Simulation summary

GaNaO2 (R-3m), on the lattice of CuGaO2
functional: HSE06
⟨dNN⟩: 1.935 Å
average of the 2 shortest interatomic distances from the Na site: 1.926 Å

RuMoV2 (Fm-3m)
functional: r2SCAN
electronic density of states near the Fermi level (within about 0.2 eV): 0.415 states/eV per atom
intraband plasma frequency ωp (isotropic average): 4.030 eV
directionally averaged resistivity–mean free path product: 15.88 10⁻¹⁶ Ω m²

SnGeSi (C2/m)
functional: r2SCAN
cell length a: 13.76 Å
unit-cell edge length b: 4.145 Å
unit-cell parameter c: 5.913 Å
crystal density: 4.771 g/cm3
⟨dNN⟩: 2.472 Å
conventional unit-cell parameter β: 115.0 degrees

MgSr2BN3 (P4/mmm)
functional: PET-OMAD-S (machine-learned potential)
C44: 20.41 GPa
Poisson's ratio (Voigt–Reuss–Hill average): 0.326
longitudinal wave velocity of the polycrystalline aggregate: 5.603 km s⁻¹
transverse elastic wave velocity in the polycrystal: 2.847 km s⁻¹
ΘD (elastic): 381.1 K

PbZnK2O4 (P2/m)
functional: PBEsol
bulk modulus K: 89 GPa

IrY (P6_3/mmc)
functional: PET-OMat-S (machine-learned potential)
lowest q = 0 optical phonon frequency ν_opt (minus sign if imaginary): 70.27 cm⁻¹

SeO2 (P42/mbc), -1% biaxial strain in the (001) plane
functional: HSE06+D3(BJ)
calculated Eg: 5.16 eV

IrTiSi2 (Pmc2_1)
functional: HSE03
volume per atom: 14.0 Å³/atom

BaAs3 (C2/m), -0.8% biaxial strain in the (001) plane
functional: HSE06
calculated Eg: 0.00 eV

Zn3Mg2S3Te2 (R3m), -1% uniaxial strain along [1-100]
functional: PET-OMat-S (machine-learned potential)
volume per atom: 25.0 Å³/atom

ordered In0.75Ga0.25Sb (P-4m2)
functional: HSE06
ΘD (elastic): 220.0 K

GeSi5 (P3m1), -2.25% biaxial strain in the (0001) plane, other dimensions held
functional: r2SCAN
⟨dNN⟩: 2.328 Å
shortest Si–X distance (X in the first shell): 2.323 Å
maximum first-shell Si–neighbour separation r_max: 2.380 Å